Computed values

When a (11-20) film of HfTiNi2 (about 8 Å thick (on the ordered crystal's own axes), with Pd for the outermost Ni) is calculated with HSE06, the D(E) averaged from about 0.2 eV below to about 0.2 eV above EF is 0.468 states/eV per atom.
We ran LDA on BiGePd (001) (space group C2/m, monoclinic) (15.0 Å thick) (remark: doubtful) and found that its work function is 4.40 eV.
We ran PBEsol on InZn₅Zr₆ (space group Immm, orthorhombic) and found that its heat of formation is -0.29 eV per atom.
We ran PET-OMat-S (machine-learned potential) on a neutral Sc vacancy (6-fold site) in Sc2ZnO4 (space group R3m) (28-atom cell, from the pure elements) and found that its E_form is 12.43 eV.
We ran r²SCAN on AuPt₈ (space group I4/mmm, tetragonal) and found that its lattice parameter a is 8.397 Å and its cell length c is 3.961 Å.
We ran HSE06@PBE on ordered Si₀.₂₅Ge₀.₇₅C (space group Cm, monoclinic) and found that its calculated max. energy gap near EF is 3.237 eV and its calculated occupied-unoccupied gap is 3.237 eV.
When Ag₃Cd₂HgP₃S₁₂ (space group C2, monoclinic) is calculated with PET-MAD-S 1.6 (machine-learned potential), the heat of formation is -0.41 eV per atom.
When CTa₂Zr (100) (space group Cmmm, orthorhombic) (7.2 Å thick) is calculated with HSE06, the work function is 4.50 eV.